{"formula": "monoclinic zirconium oxide", "sg": "No. 14", "case": "substitutional Au impurity at the Zr site, charge 0, spin 1/2, about C1 symmetry, nucleus: Zr with 7 O at 2.08 to 2.18 Å, 2.08 Å from the atom with the most spin", "xc": "DD-PBE0 on HSE06 geometries", "remark": "this charge is never the stable one; the isotropic part lacks core polarization", "⁹¹Zr anisotropic hyperfine coupling constant b (A∥ = a + 2b) [MHz]": -0.47}
{"formula": "ZrSiO4", "sg": "I41/amd", "case": "N on O's site next to N on O's site, charge -1, spin 1/2, about C1 symmetry, nucleus: Zr with 7 O at 2.12 to 2.35 Å and 1 N at 2.19 Å, 4.77 Å from the atom with the most spin", "xc": "HSE06 hybrid DFT", "remark": "this charge is never the stable one; the isotropic part lacks core polarization", "⁹¹Zr anisotropic hyperfine coupling constant b (A∥ = a + 2b) [MHz]": -2.03}
{"formula": "HZO (HfZrO4)", "sg": "No. 7", "case": "substitutional Ga impurity at the Hf site paired with a substitutional W impurity at the Hf site, polar orthorhombic phase, Hf and Zr in alternate (001) planes, charge -1, spin 1, about C1 symmetry, nucleus: Zr with 7 O at 2.02 to 2.31 Å, 3.41 Å from the atom with the most spin", "xc": "PBEsol on HSE06 geometries", "remark": "hardly checked against measurements for such a metal; the isotropic part lacks core polarization", "⁹¹Zr anisotropic hyperfine coupling constant b (A∥ = a + 2b) [MHz]": 0.21}
{"formula": "monoclinic hafnium dioxide", "case": "substitutional Ti impurity at the Hf site paired with a substitutional Zr impurity at the Hf site, charge +1, spin 1/2, about C1 symmetry, nucleus: Zr with 7 O at 2.03 to 2.24 Å, part of the defect, 2.24 Å from the atom with the most spin", "xc": "DD-PBE0 on HSE06 geometries", "remark": "hardly checked against measurements for such a metal; the isotropic part lacks core polarization", "⁹¹Zr anisotropic hyperfine coupling constant b (A∥ = a + 2b) [MHz]": 0.46}